According to PBEsol + a Boltzmann-Landauer line model, a polycrystalline fluorite NiSi2 interconnect line with a 2 nm nonconducting liner (aspect ratio 2, 295 K, diffuse walls, grain length = line width) (remark: not checked against measurements; some of the line model's inputs missed their lab checks; the grain boundaries' resistance may not be converged) has a line resistance per unit length at 10 nm trench width of 7350 Ω/μm, a line resistance per unit length at 15 nm trench width of 1580 Ω/μm, a line resistance per unit length at 20 nm trench width of 606 Ω/μm and a line resistance per unit length at 50 nm trench width of 44.0 Ω/μm.
According to ωB97X-D3(BJ), gaseous PMe2(NHtBu) (name: (tert-butylamino)dimethylphosphine) has a central atom–ligand distance d(P–C) of 1.834 Å, a distance between the phosphorus and nitrogen atoms of 1.704 Å, a C–P–C valence angle of 98 deg, a minimum C-P-N angle of 99 deg and a maximum C-P-N angle of 103 deg.
At the RPBE//rev-vdW-DF2 level, the H-transfer step from adsorbed C₂H₂ to the Ru(10-11) surface, C₂H₂* → CHC* + H* (remark: not checked against measurements) shows a reaction energy E_rxn, non-interacting separate adsorbates of -0.20 eV.
According to optB88-vdW//rev-vdW-DF2, the elementary step SiF₂I₂* → SiFI₂* + F* on the Si-terminated (011) surface of IrSi (axes b < a < c) (remark: not checked against measurements) has a reaction energy E_rxn, non-interacting separate adsorbates of -1.57 eV.
At the r²SCAN with semicore states level, an O atom (bonded to 2 In and 1 Zn at 1.90 to 2.19 Å) in a-InGaZnO₄ (quenched structure 2, no defects) (remark: such values missed their lab check; a learned potential made the glass) shows an electric quadrupole coupling constant C_Q of the O-17 nucleus of 3.83 MHz.
At the HSE06 level, silicon-site chromium in 4H-SiC (4H polytype, charge 0, spin 1, on the quasi-cubic site of Si, about C3v symmetry, nucleus: C with 4 Si at 1.89 to 1.90 Å, 3.11 Å from the atom with the most spin) shows an A_iso(¹³C) of -0.55 MHz, a dipolar ¹³C hyperfine coupling constant T (A∥ = a_iso + 2T) of 0.90 MHz, a ∫(ρ↑ − ρ↓) dV over the atom's Voronoi cell of -0.006 electrons and a spin-up minus spin-down p occupation in the atom's PAW sphere of -0.004 electrons.
At the HSE06 on r²SCAN geometries level, a Zn atom (bonded to 4 O; 3.33 Å from the defect) at an O vacancy (charge 0; the missing O was bonded to 1 In, 1 Ga and 1 Zn; nearest metals In at 1.1 Å, Zn at 1.8 Å, Ga at 2.9 Å, Zn at 3.1 Å and Zn at 3.3 Å) in amorphous In-Ga-Zn-O (In:Ga:Zn = 1:1:4) (remark: such values missed their lab check; a learned potential made the glass) shows a QCC C_Q for Zn-67 of -14.9 MHz.
At the r2SCAN level, an O vacancy holding one H in amorphous In-Ga oxide (In:Ga = 2:1) (charge -1, with H bonded to Ga at 1.55 Å, and 2.56 Å from the nearest O) (remark: a learned potential made the glass; this method's wavenumbers just missed their lab check) shows a wavenumber of the stiffest harmonic H mode of 1917 1/cm and a net atomic charge of H from Bader analysis of -0.42 e.
According to r2SCAN, the bcc W(110) / 12.3 H atoms per nm² / bcc W(110) junction (listed from the bottom up, close-packed rows parallel) (remark: an idealized interface; a lower structure may exist) has a mean net Bader charge on interlayer H of -0.43 e and a closest H-W approach of 1.82 Å.
At the LAK on r²SCAN geometries level, a Zn atom (bonded to 4 O; 2.35 Å from the defect) at interstitial H (charge -1; as a hydroxyl; nearest metals Zn at 2.3 Å, Zn at 2.3 Å, Zn at 2.4 Å, Zn at 2.5 Å and Zn at 2.7 Å) in In-Zn-O in the amorphous phase (In:Zn at. ratio 1:3) (remark: such values missed their lab check; a learned potential made the glass; it may ionize in a larger cell; metals trap two of the electrons, and in HSE06 such forms are almost never as stable as charge +1; includes a lasting rearrangement of the glass; the sign means little, as η is near 1) shows a QCC C_Q for Zn-67 of -16.3 MHz.
At the r²SCAN+rVV10 level, the reaction Co* + CO(g) → Co(CO)* at the added Co atom (originally bonded to 3 Co) on Co(0001) with one atom added on the surface (A = 1.31 nm² per surface cell) (remark: not checked against measurements; a state may be metastable) shows a reaction energy for uptake of the ligand of -1.47 eV.
According to harmonic transition-state theory on rev-vdW-DF2, the reaction MoO(NH2)Cl* → MoOCl* + NH2* on Mo/N-terminated β-Mo2N(001) (remark: this method missed its lab check on barriers) has a log₁₀ of the forward rate constant k_f (s⁻¹) at 200 °C of 6.4, a log₁₀ of the forward rate constant k_f (s⁻¹) at 300 °C of 7.5, a log₁₀ of the forward rate constant k_f (s⁻¹) at 400 °C of 8.4 and a log10 of the reverse rate coefficient in s⁻¹ per surface site at 300 °C, for unit coverages of the reacting species of 7.7.